Computed values

When interstitial hydrogen near the interface between amorphous ZrO2 and the underlying amorphous Al2O3 (4.2 Å from interface 2 in a-ZrO2, bonded to 1 O for q = +1 and to 2 Zr for q = -2) is calculated with HSE06 hybrid DFT (remark: one site in one model; the H stays a proton, with its electrons on the stack's own atoms; this method missed its lab check), the isotropic HFCC (91Zr) of the atom with the largest spin population, charge state 0 is 20.0 MHz.

When an O atom (bonded to 3 In and 1 Zn; 2.87 Å from the defect) at an O vacancy (charge +2; the missing O was bonded to 2 In and 1 Ga; nearest metals Ga at 2.1 Å, In at 2.4 Å, In at 2.4 Å, Zn at 2.9 Å and In at 3.5 Å) in In-Ga-Zn oxide (amorphous, 10:1:1 metal atomic ratio) is calculated with HSE06 on r2SCAN geometries (remark: such values missed their lab check; a learned potential made the glass), the ¹⁷O C_Q is 1.21 MHz.

We ran ωB97M-V/SMD//B3LYP-D4 on the breaking of the Zn-Te bond in a cluster model of ZnTe, Zn(OH)(H2O)2-TeH, on reaction with OH⁻ in the aqueous phase (extra explicit H2O: 3, etchant: 1 mol/L, reaction type: hydrolysis) (remark: this method missed its lab check; the metal has fewer neighbors than in many solids, so may react far more easily than its film; the metal may hold too few waters; ωB97M-V's barriers on metals are below measured ones) and found that its Gibbs energy of activation at 25 °C taken as the largest increase from the reactants or any preceding minimum is 37.1 kJ/mol and its log10 k (Eyring, per bond, k in s⁻¹, 25 °C, 1 M etchant) is 6.3.

We ran r2SCAN+rVV10 on strontium-doped ZrO2, monoclinic P21/c polymorph, 6.25% cation-site substitution, 3.12% of O sites vacant as compensation (film constrained in plane to the (001) net of the polar phase, biaxially strained by 0%, own lowest-energy orientation, alloy modeled by one Zr30Sr2O62 SQS) (remark: not checked against measurements) and found that its total energy difference with respect to the Pca2_1 ferroelectric film is 9.2 meV per formula unit.

We ran r2SCAN-D4//ωB97X-D3(BJ) on the gas-phase dissociative ionization e⁻ + Ta(NtBu)(NMe2) → Ta(NtBu) + NMe2⁺ (rearranged) + 2 e⁻ (remark: not checked against measurements) and found that its E_th (thermochemical, 0 K) is 9.74 eV.

We ran r2SCAN meta-GGA on the H-decorated V_O near the interface of SiO2 on the polar faces of 4H-polytype SiC (3.1 Å inside the amorphous SiO2 layer from interface 1, which it forms with the Si face ((0001)) of 4H-SiC) (remark: one site in one model; this method missed its lab check) and found that its Si-H bond distance, charge state +1 is 1.460 angstrom, its harmonic Si-H stretch wavenumber, charge state +1 is 2353 cm^-1, its anharmonic ν̃(Si–H) stretch, charge state +1 is 2293 cm^-1, its harmonic ω(Si-D) at charge state +1 is 1693 cm^-1 and its anharmonic Si-D LVM wavenumber, q = +1 is 1662 cm^-1.

We ran HSE06 hybrid DFT on the Zr(La)–Hf(La) center in hexagonal lanthanum(III) oxide (charge +1, spin 1/2, about Cs symmetry, nucleus: Zr with 5 O at 2.05 to 2.16 Å, part of the defect and with the most spin) (remark: this charge is never the stable one; the isotropic part is numerically unsure by about 3 MHz; the isotropic part lacks core polarization) and found that its a_iso(⁹¹Zr) is -4.89 MHz.

When the formation of [Ru(C2H3O2)2(H2O)4] from [Ru(C2H3O2)(H2O)5]⁺ and C2H3O2⁻ in aqueous solution with loss of H2O (ligand, in any protonation state: acetate) is calculated with r2SCAN-D4/SMD//B3LYP-D4 with no outer waters (remark: the same calculation in ωB97M-V/SMD missed its lab check; the method's mean absolute error on like measurements is 10.1 log units), the binding constant expressed as log10 K at 25 °C is 10.3.

When the band of the wag of CH2 bonded to C and Si (mixed with the rock of CH3 bonded to C; one mode per cell) at the reacting site after the step O-H* + Si(nPr)Cl3 → O-Si(nPr)Cl2* + HCl on alpha-cristobalite SiO2 (101) surface carrying 4.9 × 10¹⁴ single silanols/cm² (supercell cross-section 1.6 nm²) is calculated with r2SCAN+rVV10 (remark: not checked against measurements; the product may have lower forms), the infrared intensity I_⊥ (per cell, field perpendicular to the surface plane) is 3.8 km/mol.

When the point defect H(P) in zinc-blende gallium(III) phosphide [F-43m] (relaxed off-site H configuration, +2 charge state) is calculated with HSE06 (partly with r2SCAN force constants) + T-matrix (remark: not checked against measurements; the defect's scattering is probably a little low; a charged defect's resonance can depend on the cell's size; rough, as an atom is too loosely held to be harmonic), the lowest-lying phonon scattering resonance frequency, phase-shift derived, sharp or broad is 2.6 THz.

We ran GGA-PBEsol on a kink in the [1-11]-oriented step on the (110) surface of nickel monoaluminide [Pm-3m] (no reconstruction, vicinal (6 5 -2) cell with kinks every 8.3 Å along the step and 7.7 Å terraces, kink holding 0.5 more Al atoms than bulk plus terraces, Al with coordination number 8 at a 2.98 Å cutoff) and found that its displacement Δz from the ideal bulk site along the outward normal of the vicinal surface is -0.03 angstrom and its average relative bond-length change Δd/d_bulk is -0.3 %.

When an O vacancy holding one H in amorphous In-Sn oxide (In:Sn = 5:1) (7 sampled sites that can trap electrons, Fermi level at the conduction band minimum) is calculated with HSE06 hybrid DFT (remark: a learned potential made the glass; not checked against measurements), the proportion of sites with a stable charge of +1 is 100 %.

When an O atom (bonded to 1 In and 3 Zn; 3.30 Å from the defect) at an O vacancy (charge 0; the missing O was bonded to 3 In and 1 Zn; nearest metals Zn at 1.9 Å, In at 1.9 Å, In at 2.1 Å, In at 2.3 Å and Ga at 3.3 Å) in In-Ga-Zn oxide (amorphous, 2:1:3 metal atomic ratio) is calculated with HSE06 on r2SCAN geometries (remark: such values missed their lab check; a learned potential made the glass), the ¹⁷O C_Q is -1.18 MHz.

When the point defect Cr(i) in ordered Mg0.5Zn0.5Se [P-4m2] (chemically ordered alloy, growth conditions giving the lowest formation energy, Δμ(Cr) = 0 eV with respect to elemental Cr) is calculated with r2SCAN+rVV10 with HSE06 band edges (remark: a lower state may be missing; the defect may not keep this charge in a larger cell; an unsure finite-size correction; not checked against measurements), the formation energy at the VBM for charge state +4 is -0.31 eV.

We ran rev-vdW-DF2 on the band of the symmetric In-C stretch of CH3 bonded to In (one mode per cell) at the reacting site after the step InMe3 → InMe2* + Me* on Ru(0001)-(2×2)-O (hcp hollow, 1/4 ML) (supercell cross-section 1.0 nm²) (remark: such values missed their lab check in r2SCAN+rVV10; the product may have lower forms) and found that its harm. freq. is 456 cm^-1.

We ran ωB97M-V//r2SCAN+rVV10 on the reaction O-H* + O-Si(SiCl3)Cl2* → (O)2Si(SiCl3)Cl* + HCl (later ligand exchange; following O-H* + Si2Cl6 → O-Si(SiCl3)Cl2* + HCl; the grafted Si is bonded to one O and two OH of the surface; SiCl3 = trichlorosilyl) on α-Al2O3(0001), hydroxylated, 15.3 bridging OH groups/nm² (periodic surface cell, 1.37 nm²) (remark: not checked against measurements) and found that its overall reaction energy to separated products, best site found is 0.64 eV.

We ran HSE06 on r2SCAN geometries on an O atom (bonded to 2 In and 2 Zn; 3.14 Å from the defect) at an O vacancy holding one H (charge +1; as H on metal; the missing O was bonded to 2 In and 2 Zn; nearest metals Zn at 2.2 Å, Zn at 2.3 Å, In at 2.3 Å, In at 2.6 Å and In at 3.0 Å) in amorphous ternary oxide containing indium and zinc in a mole ratio of 2 to 1 (remark: such values missed their lab check; a learned potential made the glass) and found that its ¹⁷O C_Q is 1.43 MHz.

When an O atom (bonded to C, and to Si of the surface) of intact adsorbed acetic acid on clean β-Si3N4(10-10) surface (coverage = 0.76/nm2) is calculated with PBEsol ΔSCF on r2SCAN+rVV10 geometries (remark: its lab check passed, but had no case like this; at best metastable, as a reacted form is lower; a bond of the surface opens), the O 1s BE (vs. E_vac of the adsorbate-free surface, one-point calibration to experiment) is 537.01 eV.

When a Ga atom (bonded to 4 O; 3.49 Å from the defect) at an O vacancy holding one H (charge +1; as H on metal; the missing O was bonded to 2 Ga and 1 Zn; nearest metals Ga at 1.6 Å, Ga at 2.0 Å, Zn at 2.5 Å, Zn at 3.1 Å and Zn at 3.3 Å) in amorphous ternary oxide containing gallium and zinc in a mole ratio of 1 to 1 is calculated with HSE06 on r2SCAN geometries (remark: such values missed their lab check; a learned potential made the glass), the gallium-71 quadrupolar coupling C_Q is -13.8 MHz.

When gaseous SiOI2 (name: diiodooxosilicon) is calculated with binary-encounter-Bethe (BEB) theory on Hartree-Fock orbitals with an ωB97M-V threshold (remark: not checked against measurements), the total electron-impact ionization cross section at 12 eV is 0.594 Å².

We ran HSE06 hybrid DFT on the H(i)–Y(Hf) center in baddeleyite-type hafnium dioxide (charge +1, spin 1/2, about C1 symmetry, nucleus: O with 3 Hf at 2.05 to 2.14 Å, 2.68 Å from the atom with the most spin) and found that its smallest-magnitude principal value of the ¹⁷O hyperfine tensor is 1.83 MHz, its intermediate-magnitude principal value of the ¹⁷O hyperfine tensor is 2.22 MHz, its ¹⁷O HFC principal value A_ii (greatest in magnitude) is -10.1 MHz and its core-polarisation term of the isotropic ¹⁷O HFCC is 3.26 MHz.

We ran PBEsol on rescaled r2SCAN geometries on the point defect I(i) in tantalum mononitride [P-62m] (I pushes one N aside and takes its lattice position, HI/H2 atmosphere at 1 bar of each gas, barring compound formation) (remark: not checked against measurements; the small cell strains the interstitial, raising its energy) and found that its log₁₀ c_eq (dissolved I atoms per host atom, T = 100 °C) is -169.2, its log₁₀ c_eq (dissolved I atoms per host atom, T = 400 °C) is -96.4 and its log₁₀ c_eq (dissolved I atoms per host atom, T = 800 °C) is -62.5.

We ran rev-vdW-DF2//r2SCAN+rVV10 on the reaction Sn* + Hdmae(g) → Sn(dmae)* + H* (on O) (dmae = 2-dimethylaminoethoxide) at a top Sn atom (originally bonded to 5 O) on pristine rutile SnO2(110) (1.29 nm^2 surface supercell) (remark: not checked against measurements; a state may be metastable; sensitive to the slab's thickness) and found that its ΔE_uptake of the ligand is -2.84 eV.

We ran r2SCAN meta-GGA on an O atom (neighbours Ga at 1.79 Å (which has 3 O), Ga at 1.82 Å (4 O), Zn at 2.08 Å (5 O); 3.11 Å from the defect) at an O vacancy with one H 2.2 Å away (charge 0; as H on metal; the missing O was bonded to 2 Ga and 1 Zn; the metals nearest to the vacant site are Ga at 1.8 Å, Ga at 2.0 Å, Zn at 2.4 Å, Ga at 3.1 Å and Ga at 3.1 Å) in amorphous ternary oxide containing gallium and zinc in a mole ratio of 5 to 1 (remark: not checked against measurements; a learned potential made the glass; this form is never the stable one in HSE06) and found that its ¹⁷O isotropic hyperfine coupling constant is -11.1 MHz, its ¹⁷O hyperfine principal value (smallest in magnitude) is 1.4 MHz, its ¹⁷O hyperfine principal value (intermediate in magnitude) is 1.8 MHz and its principal ¹⁷O HFCC (largest in magnitude) is -36.5 MHz.

We ran RPBE at r2SCAN's lattice on Cl on C's site next to Sc on Si's site in 4H-SiC [P63mc] (4H polytype, charge -1, C1 symmetry) and found that its shortest Cl–Si bond length at the defect is 2.194 angstrom.

When the point defect Co(Ta) in rock-salt tantalum monocarbide [Fm-3m] is calculated with r2SCAN meta-GGA (remark: not checked against measurements), the elastic dipole P, with P_ij = P δ_ij (positive for expansion of the host) is -3.9 eV.

We ran binary-encounter-Bethe (BEB) theory on G0W0 levels//ωB97X-D3(BJ) on gaseous SiF4(py) (name: tetrafluoro(pyridine)silicon) (remark: not checked against measurements) and found that its total electron-impact ionization cross section at 12 eV is 0.183 Å², its total electron-impact ionization cross section at 15 eV is 1.04 Å², its total electron-impact ionization cross section at 20 eV is 4.20 Å², its total electron-impact ionization cross section at 30 eV is 10.2 Å², its total electron-impact ionization cross section at 50 eV is 16.3 Å² and its total electron-impact ionization cross section at 70 eV is 18.3 Å².

We ran binary-encounter-Bethe (BEB) theory on G0W0 levels//ωB97X-D3(BJ) on gaseous Si(O)HMe (name: hydrido(methyl)oxosilicon) (remark: not checked against measurements) and found that its Maxwell-averaged electron ionisation rate coefficient ⟨σv⟩ at T_e = 2 eV is 1.4e-16 m³/s, its Maxwell-averaged electron ionisation rate coefficient ⟨σv⟩ at T_e = 3 eV is 1.3e-15 m³/s, its Maxwell-averaged electron ionisation rate coefficient ⟨σv⟩ at T_e = 5 eV is 9.7e-15 m³/s and its Maxwell-averaged electron ionisation rate coefficient ⟨σv⟩ at T_e = 10 eV is 5.4e-14 m³/s.

When the reaction Cu(P(CH3)3)(acac)* → Cu(CH3C(O)CHC(CH2)O)(P(CH3)3)* + H* on Al-terminated θ-CuAl2(001) precovered with 21.9 Cu per nm² (1.83 nm² cell, acac: acetylacetonate) is calculated with harmonic transition-state theory on optB88-vdW//rev-vdW-DF2 (remark: the same calculation in rev-vdW-DF2 missed its lab check on clean surfaces' barriers; the surface itself rearranges; a bond is so stretched that an adsorbate may be little more than its pieces; the layer rearranges into a lower form than its reference; an adsorbed state may be short-lived; it may split as it lands; counts from the reactant's rearranged layer; the top may be too high, as its layer is in a higher form than the reactant's; the layer is metastable; may be too fast, as any rise to the separated fragments isn't counted), the log10(k_f/s⁻¹) at 200 °C is 1.7, the log10(k_f/s⁻¹) at 300 °C is 3.4 and the log10(k_f/s⁻¹) at 400 °C is 4.6.

We ran PBEsol on r2SCAN+rVV10 geometries on perovskite (SrZrO3)_8 containing 1 Zr-site In and 1 O-site F (zero-stress geometry in P1, lowest-energy atomic arrangement found, axes chosen so that a_pc ≤ b_pc ≤ c_pc) (remark: not checked against measurements) and found that its mean In Born charge Z* parallel to a is 3.81 e, its average Born dynamical charge of In along b is 3.86 e, its avg. In Born effective charge (BEC, cc component) is 3.25 e, its mean O Born charge Z* parallel to a is -2.75 e, its average Born dynamical charge of O along b is -2.75 e and its avg. O Born effective charge (BEC, cc component) is -2.64 e.

When Zn on Si's site next to interstitial Si in diamond cubic Si [Fd-3m] (net spin 0 μB at charge +2 and 1 μB at charge +1) is calculated with r2SCAN meta-GGA (remark: it has rearranged away from the named sites; such values missed their lab check), the relaxation energy in charge state +2, from the equilibrium geometry of charge state +1 is 0.01 eV, the Huang-Rhys parameter for charge state +2, from the relaxed geometry of charge state +1 is 0.31, the effective vibrational quantum ħΩ at charge +2 along the generalized coordinate Q between charge states +2 and +1 is 34 meV, the relaxation energy in charge state +1, from the equilibrium geometry of charge state +2 is 0.01 eV, the Huang-Rhys parameter for charge state +1, from the relaxed geometry of charge state +2 is 0.31 and the effective vibrational quantum ħΩ at charge +1 along the generalized coordinate Q between charge states +2 and +1 is 34 meV.

When the aqueous cleavage of the Si-N bond of Si(OH)3-NHSi(OH)3 (a cluster model of silicon nitride) by HF with H3PO4 (3 further explicit waters, etchant at 1 mol/L, its parts already together, associative path) is calculated with r2SCAN-D4/SMD//B3LYP-D4 (remark: this method missed its lab check; rough, as its top isn't a saddle; ωB97M-V's Si-N barriers are far below those from measured etch rates), the Gibbs energy of activation at 25 °C taken as the largest increase from the reactants or any preceding minimum is 12.8 kJ/mol and the log10 of the pseudo-first-order Eyring rate constant per bond in s⁻¹ at 25 °C and 1 mol/L preassociated etchant is 10.5.